Calculated properties

Calculations on the reaction Ge2H6(g) → GeH3* + GeH3* (dissociative adsorption) at the two atoms of one dimer (bare Si and bare Si) on H-passivated Si$_{0.5}$Ge$_{0.5}$(001)-2×1, except at the reaction site (surface cell area 2.46 nm²) with HSE06-D3(BJ)//r²SCAN+rVV10 (remark: not checked against measurements; one random arrangement of the alloy) yield an adsorption energy before reaction (negative if bound) of -0.70 eV and a reaction energy (from the separated reactants to the product) of -2.83 eV.
Calculations on the gas-phase oxidative addition WCp2 + SiH4 → WH(SiH3)Cp2 with ωB97M-V//ωB97X-D3(BJ) (remark: spin-contaminated) yield a Eckart tunneling factor at the highest transition state (100 °C, singlet path) of 1.1, a Eckart tunneling factor at the highest transition state (200 °C, singlet path) of 1, a Eckart tunneling factor at the highest transition state (300 °C, singlet path) of 1 and a Eckart tunneling factor at the highest transition state (400 °C, singlet path) of 1.
Calculations on a C atom (bonded to 2 H, C and In; one of 3 alike) of intact adsorbed InEt3 on am-InGaZnO$_4$ with a surface OH concentration of 6.9 per nm² (surface coverage 0.86 nm⁻²) with PBEsol ΔSCF on r²SCAN+rVV10 geometries (remark: not checked against measurements; one small patch, and a learned potential made the glass; the surface is metastable, as it has a lower form) yield a core-level C 1s binding-energy shift (relative to C bonded to 2 H, C and In in gaseous InEt3) of -1.24 eV.
Calculations on a Si dangling bond (backed by two Si and one Ge, a model of the Pb1 centre) near the interface of SiO$_2$ on Si$_{0.75}$Ge$_{0.25}$(001) coherently strained to Si (1.0 Å into the Si0.75Ge0.25 from interface 1, total charge 0, reaction: Si• + HCl → Si-Cl + H) with LC-ωPBE (remark: one path at one site in one model; a route with other bond changes is lower; not checked against measurements) yield a forward barrier of 1.85 eV and a reverse barrier of 0.63 eV.
Calculations on 4H-SiC(0001), with one H on each top Si atom, after adsorbing 1.0 HCl per nm² (surface unit cell of 0.98 nm²) with r²SCAN+rVV10 (remark: a rebuilt layer, which a real surface needn't reach; on the hexagonally stacked one of this polytype's two terraces) yield a mean Bader charge (added H bonded to 1 Si) of -0.73 e and a mean H-Si bond length (added H bonded to 1 Si) of 1.446 Å.
Calculations on one Au atom on free-standing pristine monolayer InSe (where it lands, in a periodic sheet of 64 atoms) with HSE06+rVV10 on r²SCAN+rVV10 geometries yield a highest filled level relative to the vacuum (on the atom's side) of -5.04 eV and a lowest empty level relative to the vacuum (on the atom's side) of -4.46 eV.
With r²SCAN+rVV10, we obtain for H2Se adsorbed on bare TiN(100) (coverage 0.86 per nm², intact) (remark: the program warned about an electronic state) a net Bader charge on the adsorbate of 0.01 e and a work function change on adsorption of -0.21 eV.
With LAK on r²SCAN geometries, we obtain for an H atom (of a hydroxyl; nearest O at 1.014 and 1.49 Å; its O has Zn at 1.97 Å (which has 4 O), Zn at 1.99 Å (5 O), Zn at 2.02 Å (3 O)) at interstitial H (charge -1; as a hydroxyl; nearest metals Zn at 2.2 Å, Zn at 2.3 Å, Zn at 2.4 Å, Zn at 2.6 Å and In at 2.8 Å) in amorphous indium zinc oxide with an atomic In:Zn ratio of 1:3 (remark: such values missed their lab check, which had only other elements; a learned potential made the glass; it may ionize in a larger cell; metals trap two of the electrons, and in HSE06 such forms are almost never as stable as charge +1) a quadrupole coupling C_Q of ²H of 0.156 MHz and a field-gradient asymmetry η of 0.07.
With ωB97X-D3(BJ), we obtain for gaseous Si(NHMe)⁻ (triplet, anion of: (methylamido)silicon) (remark: a ground state's spin is unsure; the ion is at best metastable) a Si-N distance of 1.811 Å.
Calculations on a single Al impurity atom in glassy SiOₓ with x = 1.5 (charge state +3, E$_F$ at midgap, averaged over the lowest-energy site of each cell) with r²SCAN+rVV10 on r²SCAN geometries (remark: not checked against measurements; the glass is a bond-switching model) yield a solution energy (against bulk Al) of 5.53 eV and a solution energy (against a free Al atom) of 1.79 eV.
Calculations on the gas-phase ligand exchange Ti(N(CH3)2)4 + Si2H6 → TiH(N(CH3)2)3 + CH3N(CH3)SiH2SiH3 with PBE0-D3(BJ)//ωB97X-D3(BJ) (remark: not checked against measurements) yield a reaction enthalpy at 298 K of 58.5 kJ/mol.
With r²SCAN+rVV10, we obtain for an Al atom (bonded to 3 C, and to N of the surface) of intact adsorbed AlEt3 on (0001) surface of β-Si$_3$N$_4$ with NH$_2$ and NH coverages of 6.0 and 6.0 nm⁻² (surface coverage 0.67 nm⁻²) a shortest bond length Al-C of 1.99 Å, a longest bond length Al-C of 2.00 Å, a bond length Al-N (to the surface) of 2.03 Å and a height above the adsorbate-free surface's top heavy atom of 2.0 Å.
Calculations on the gas-phase dissociative electron attachment e⁻ + HfCp2Cl2 → HfCp2Cl⁻ + Cl with ωB97M-V//ωB97X-D3(BJ) (remark: not checked against measurements) yield a thermochemical threshold energy at 0 K of 4.28 eV.
With r²SCAN+rVV10//rev-vdW-DF2, we obtain for C adatom on Ru(0001) (remark: the same calculation in rev-vdW-DF2 missed its lab check) a formation energy (against CH4(g) and H2(g)) of 1.13 eV.
With ωB97M-V//ωB97X-D3(BJ), we obtain for gaseous MoCp(allyl)(CO)2 (name: (allyl)dicarbonyl(cyclopentadienyl)molybdenum) a change in the cation's energy on relaxing from the neutral's geometry of -0.40 eV.
With ωB97M-V//r²SCAN+rVV10, we obtain for the reaction In* + F* + SiI4(g) → InI* + SiFI3(g) at a top In atom (originally bonded to 6 F) on (01-12) surface of InF$_3$ (surface unit cell of 1.17 nm²) (remark: not checked against measurements) a reaction energy of the ligand's uptake of -1.17 eV.
Calculations on a shorted capacitor of polar (Pca21) Hf0.5Zr0.5O2 (001) between Mo(110) electrodes (8 cation planes thick, ordered alloy, at +2% biaxial strain, bcc Mo strained to fit the film, abrupt single-domain model, polarization counted from cubic fluorite) with TASK on r²SCAN+rVV10 geometries (remark: the same calculation in HSE06 missed its lab check) yield an electron barrier (interface that the polarization points away from) of 1.84 eV, an electron barrier (interface that the polarization points toward) of 1.73 eV, a hole barrier (interface that the polarization points away from) of 3.47 eV and a hole barrier (interface that the polarization points toward) of 3.58 eV.
Calculations on the metathesis reaction MoO$_2$F$_2$ + Al(CH$_3$)$_3$ → MoO$_2$(CH$_3$)F + Al(CH$_3$)$_2$F in the gas phase with PBE0-D3(BJ)//ωB97X-D3(BJ) (remark: not checked against measurements) yield a reaction enthalpy at 298 K of -76.0 kJ/mol.
With transition-state theory on r²SCAN+rVV10, we obtain for one H2 molecule in a-SiO$_2$ (remark: a learned potential made the glass; uncertain by an order of magnitude or more; in some cells one of the path's saddles is unconfirmed, so the barrier may be too low) a log10 of the permeability in mol/(m s Pa) (dilute gas, 200 °C, median over 5 cells) of -16.7, a log10 of the permeability in mol/(m s Pa) (dilute gas, 400 °C, median over 5 cells) of -15.6 and a log10 of the permeability in mol/(m s Pa) (dilute gas, 900 °C, median over 5 cells) of -14.3.
With scalar-relativistic r²SCAN, we obtain for an isolated neutral F–Bi atom pair (bismuth projectile, fluorine target at rest, energies in the laboratory system, classical scattering by the repulsive branch of the lowest state identified) (remark: not checked against measurements) a nuclear stopping cross section (at 1200 eV) of 652 eV Å², a nuclear stopping cross section (at 3600 eV) of 1200 eV Å², a nuclear stopping cross section (at 12000 eV) of 2040 eV Å² and a nuclear stopping cross section (at 36000 eV) of 2980 eV Å².
Calculations on wz-AlN:Mg,Zr with 8.33% Mg and 8.33% Zr as percentages of all cation sites (film orientation (0001), +3% biaxial strain, Al$_{40}$Mg$_4$Zr$_4$N$_{48}$ simulation cell, one quasi-random structure) with r²SCAN+rVV10 yield a mean Bader charge of Al of 2.49 e, a mean Bader charge of Mg of 1.70 e, a mean Bader charge of Zr of 2.31 e and a mean Bader charge of N of -2.41 e.
With ωB97M-V//r²SCAN+rVV10 with a CCSD(T) cluster correction, we obtain for the etch step (*Si)SiH(OH)2 → *SiH + Si(OH)2(g) (Si(OH)2 leaving) on Si(111) with one H on each top Si atom (surface unit cell of 1.15 nm²) (remark: r2SCAN+rVV10 missed its lab check on barriers) an activation barrier of 2.32 eV and a reverse barrier (from the adsorbed products) of 0.89 eV.
With r²SCAN-D4//ωB97X-D3(BJ), we obtain for the gas-phase dissociative electron attachment e⁻ + SiF3(SMe) → SiF2(SMe) + F⁻ (remark: not checked against measurements) a thermochemical threshold energy at 0 K of 3.40 eV.
With PBE0-D3(BJ)//ωB97X-D3(BJ), we obtain for gaseous PdF3⁻ (singlet, anion of: palladium trifluoride) an electronic energy of the triplet relative to the singlet of 0.20 eV.